First-principles data

1. MgZrIrAl (space group F-43m, no. 216): r²SCAN ⟨ħω_LO⟩ 27 meV
2. Ba<sub>2</sub>NdMoO<sub>6</sub> (space group P-1, no. 2): r2SCAN+U ΔH<sub>f</sub> -3.0 eV/atom
3. CaMgIn<sub>4</sub>S<sub>8</sub> (space group R3m, no. 160), at 600 K: r²SCAN median MFP of heat-carrying phonons 18 nm, median group velocity v<sub>g</sub> of the heat carriers 2.3 km s⁻¹, median heat-carrier lifetime 6.9 ps
4. caesium bismuth bromide (Cs<sub>3</sub>Bi<sub>2</sub>Br<sub>9</sub>) (space group P-3m1, no. 164), positive charge carriers (holes): r2SCAN + SOC absolute Seebeck coefficient S(T = 900 K) at doping level N = 1e+18 cm⁻³ 683 uV/K, absolute Seebeck coefficient S(T = 900 K) at doping level N = 1e+19 cm⁻³ 485 uV/K, absolute Seebeck coefficient S(T = 900 K) at doping level N = 1e+20 cm⁻³ 286 uV/K, absolute Seebeck coefficient S(T = 900 K) at doping level N = 1e+21 cm⁻³ 80 uV/K
5. Mg2TeSe (space group P3m1): r2SCAN+rVV10 vib. free energy (50 K) 31 meV per atom, vib. free energy (100 K) 26 meV per atom, vib. free energy (200 K) 5 meV per atom, vib. free energy (298 K) -26 meV per atom, vib. free energy (600 K) -165 meV per atom, vib. free energy (1000 K) -409 meV per atom
6. MgCd<sub>2</sub>Se<sub>2</sub>S (space group Cmc2<sub>1</sub>, no. 36): r2SCAN+rVV10 linear strain along a (%) per 1% increase in volume 0.33, per cent change in b-axis length for a unit-cell volume change of 1 per cent 0.34, percent expansion of the c axis for 1% volume expansion 0.32
7. half-Heusler TiPtSn (space group F-43m): r²SCAN per-axis u<sub>rms</sub> of Ti at T = 0 K 4.1 pm, per-axis u<sub>rms</sub> of Ti at T = 300 K 6.6 pm, per-axis u<sub>rms</sub> of Sn at T = 0 K 3.3 pm, per-axis u<sub>rms</sub> of Sn at T = 300 K 6.7 pm, per-axis u<sub>rms</sub> of Pt at T = 0 K 2.9 pm, per-axis u<sub>rms</sub> of Pt at T = 300 K 6.5 pm
8. Sr<sub>2</sub>SnN<sub>2</sub> (space group Cmce, no. 64), at 600 K: r²SCAN wavenumber below which vibrational modes carry 50% of the heat current 48 1/cm, wavenumber below which vibrational modes carry 90% of the heat current 131 1/cm
9. ScPO4·2H2O (space group P21/c): r²SCAN (remark: without LO-TO splitting) highest optical phonon frequency at Γ 3552 1/cm
10. AgAl3As2Se2 (space group P-4m2): r²SCAN root mean square atomic displacement (Se, ∥ c, 298 K) 0.103 Å, u<sub>rms</sub>,⊥c(Se, 298 K) 0.115 Å
11. RuAl<sub>2</sub> (space group Fddd, no. 70): r²SCAN ΔH<sub>f</sub> -0.8 eV/atom
12. Mg<sub>4</sub>MnTe<sub>4</sub>S (space group I-4, no. 82): r2SCAN+rVV10 (remark: without LO-TO splitting) highest optical phonon frequency at Γ 317 1/cm